Calculated properties

1. TaTe3 in Cmcm, (0 1 0) slab: r2SCAN+rVV10 surface energy 0.24 J/m²
2. YPd2Ge in Pnma, (100) surface: r²SCAN surface energy 1.44 J/m²
3. Ti3Nb2Mo in P2_1/m, (1 0 2) slab: r²SCAN surface energy 2.25 J/m²
4. ordered ZnGeAs0.5P1.5 in C2, temperature: 300, carriers: electrons, doping: 19: r2SCAN's bands with HSE06's correction to the gap (with spin-orbit coupling) calculated band gap with spin-orbit coupling 1.77 eV